| Compound | Functional | Remark | Log10 of an upper bound on the rate constant in s⁻¹ (300 °C, in 100 Pa of N2) |
|---|---|---|---|
| gas-phase reaction Al(CH3CH(CH3)O)I2 → Al(CH3CHO)I2 + CH3 | a collision-limit estimate on r2SCAN-D4//PBE0-D3(BJ) with Lindemann falloff | not checked against measurements | -10.4 |